Calculated properties

With DFT-r2SCAN, we obtain for Al diffusion along the coincidence interface of Cu(111) with Ta-terminated WC-type TaN(0001) (matched at 4:3 surface cells, rotated by 30°, TaN strained by -0.6% and -0.6%) (remark: this method missed its lab check; an idealized interface; may depend on the cell's width) an E$_{m}$ of the Al interstitial/interstitialcy along [$\bar{1}$01] of 0.43 eV and an E$_{m}$ of the Al interstitial/interstitialcy along [1$\bar{2}$1] of 0.43 eV.